Computed values

Calculations on antisite arsenic on the gallium sublattice adjacent to boron replacing gallium in gallium arsenide (charge +1, Cs symmetry, local vibrational mode: the 3rd highest of 3) with HSE06 at r²SCAN's lattice yield a harmonic wavenumber (64-site cell, one k-point) of 521 cm-1. Calculations on the band of the Si-O stretch of O bonded to Al and Si (mixed with the Al-O stretch of O bonded to Al and Si; one mode per cell) at the reacting site after the step Al-O-H* + Hf(NMe2)4 → Al-O-Hf(NMe2)3* + HNMe2 (earlier: AlMe3 monomer binds at O-H and loses Me as CH4, then H2O replaces the grafted group's Me with OH, releasing CH4 (twice)) on OH-terminated α-cristobalite SiO₂(101) with 4.9 single Si-OH groups per nm² (simulation cell of 1.6 nm²) with r²SCAN+rVV10 (remark: such values missed their lab check in r2SCAN+rVV10; the product may have lower forms) yield a harmonic wavenumber of 1108 cm-1 and a harmonic wavenumber with D in place of H of 1110 cm-1. Calculations on the band of the N-H stretch of NH bonded to two Si (one mode per cell) at the reacting site after the step N-H* + B2H6 → N-B2H5* + H2 on β-Si3N4(0001) with 6.0 NH2 and 6.0 NH per nm² (1.5 nm² cell) with r²SCAN+rVV10 (remark: such values missed their lab check in r2SCAN+rVV10; the product may have lower forms) yield a harmonic wavenumber of 3513 cm-1, an anharmonic wavenumber (Morse estimate) of 3352 cm-1 and a harmonic wavenumber with D in place of H of 2566 cm-1. With rev-vdW-DF2, we obtain for the band of the antisymmetric Hf-Cl stretch of Cl bonded to Hf (mixed with the motion of the slab's own bonds; 2 modes per cell) at the reacting site after the step O-H* + HfCl4 → O-HfCl3* + HCl on Si₀.₅Ge₀.₅(100) with OH bonded to each dimer's Si and H bonded to its Ge, alternating from side to side along the dimer row (simulation cell of 1.2 nm²) (remark: one random arrangement of the alloy; the product may have lower forms; less sure, as it couples to atoms that were held) a harmonic wavenumber (intensity-weighted mean) of 377 cm-1. With DFT (PBEsol), we obtain for the band of the symmetric C-H stretch of CH2 bonded to C and Zn (one mode per cell) at the reacting site before the step O-H* + O-ZnEt* → (O)2Zn* + C2H6 (earlier: ZnEt2 binds at O-H and loses Et as C2H6) on a-InGaZnO₄ surface at a coverage of 6.9 OH/nm² (simulation cell of 1.2 nm²) (remark: such values missed their lab check in r2SCAN+rVV10; one small patch, and a learned potential made the glass) a harmonic wavenumber of 2953 cm-1. With r²SCAN+rVV10, we obtain for the band of the symmetric Ir-O stretch of O bonded to three Ir (one mode per cell) at the reacting site after the step MoO2Cl2 → MoOCl2* + O* on clean Ir(111) (simulation cell of 1.0 nm²) (remark: such values missed their lab check in r2SCAN+rVV10; the product may have lower forms) a harmonic wavenumber of 535 cm-1. Calculations on the band of the symmetric C-H stretch of CH3 bonded to three Ru (one mode per cell) at the reacting site after the step SiMe3* → SiMe2* + Me* (earlier: SiMe3(NMe2) dissociates at its bond to NMe2) on bare Ru(0001) (1.0 nm² cell) with r²SCAN+rVV10 (remark: such values missed their lab check in r2SCAN+rVV10; the product may have lower forms) yield a harmonic wavenumber of 2788 cm-1, an anharmonic wavenumber (Morse estimate) of 2643 cm-1 and a harmonic wavenumber with D in place of H of 1999 cm-1. With r²SCAN+rVV10, we obtain for the band of the symmetric Si-Cl stretch of Cl bonded to Si (mixed with the Si-Si stretch of SiH bonded to two Cl and Si; one mode per cell) at the reacting site after the step SiHCl3(g) → SiHCl2* + Cl* (at two neighbouring top atoms (bare Si and bare Si)) on Si(111) covered with hydrogen except at the reacting site (simulation cell of 1.2 nm²) (remark: the product may have lower forms) a harmonic wavenumber of 541 cm-1 and a harmonic wavenumber with D in place of H of 519 cm-1. With DFT (PBEsol), we obtain for the band of the Mo-Cl stretch of Cl bonded to Mo (mixed with the skeletal bend at Mo bonded to Cl, Ge and two O; one mode per cell) at the reacting site after the step Ge-H* + MoO2Cl2 → Ge-MoO2Cl* + HCl on H/Ge(111) at 1 ML coverage (one H atop each surface Ge) (simulation cell of 1.2 nm²) (remark: the product may have lower forms) a harmonic wavenumber of 435 cm-1. Calculations on nitrogen replacing sulfur adjacent to selenium replacing sulfur in 2H-molybdenum disulfide in P6₃/mmc (2H polytype, at the measured lattice, charge 0, C1 symmetry, local vibrational mode: the highest of 4) with DFT (r2SCAN) yield a harmonic wavenumber of 599 cm-1 and a harmonic wavenumber (¹⁵N in place of ¹⁴N at the defect's N) of 581 cm-1. With rev-vdW-DF2, we obtain for the band of the Hf-N stretch of NH bonded to three Hf (mixed with the antisymmetric Hf-O stretch of O bonded to three Hf; skeletal bend at Hf bonded to N and five O; the lower in wavenumber of 2 such; one mode per cell) at the reacting site after the step N-H* + HfCl4 → N-HfCl3* + HCl on aminated m-HfO₂(001) (bridging NH₂: 3.8 nm⁻², bridging OH: 3.8 nm⁻²) (simulation cell of 1.1 nm²) (remark: such values missed their lab check in r2SCAN+rVV10; the product may have lower forms; less sure, as it couples to atoms that were held) a harmonic wavenumber of 547 cm-1. Calculations on phosphorus replacing silicon adjacent to an interstitial hydrogen atom in zircon (ZrSiO₄) (charge 0, Cs symmetry, local vibrational mode: the 3rd highest of 5, a bend or wag of H across its bond to P) with HSE06 at r²SCAN's lattice (remark: may lie within the host's longitudinal optical band) yield a harmonic wavenumber of 1131 cm-1. Calculations on phosphorus replacing silicon adjacent to phosphorus replacing silicon in zircon-type hafnium silicate (charge 0, C1 symmetry, local vibrational mode: the only one) with RPBE at r²SCAN's lattice (remark: its lab check passed, but had no case like this; the structure may be metastable in r2SCAN; may lie within the host's longitudinal optical band) yield a harmonic wavenumber of 1132 cm-1. Calculations on the band of the bend of SH bonded to three Mo (the higher in wavenumber of 2 such; one mode per cell) at the reacting site after the step H2S → SH* + H* (H2S dissociates at a bond to H) on Mo(110) with 0.5 ML O in threefold hollows, (2×1) (simulation cell of 1.1 nm²) with r²SCAN+rVV10 (remark: such values missed their lab check in r2SCAN+rVV10; the product may have lower forms) yield a harmonic wavenumber of 579 cm-1 and a harmonic wavenumber with D in place of H of 420 cm-1.